Calculated properties

Crystal, Symmetry, Case, Functional, Remark, Fermi contact term for ⁶⁹Ga [MHz], Anisotropic part (A∥ − a_iso)/2 of the ⁶⁹Ga hyperfine interaction [MHz]
wurtzite gallium mononitride, "P63mc, #186", "(F_{N}–Al_{Ga}) defect complex, charge +1, spin 1/2, about Cs symmetry, nucleus: Ga with 3 N at 1.94 Å, with the most spin", DD-PBE0 on HSE06 geometries, this charge is never the stable one; the isotropic part lacks core polarization, 1454, 77.4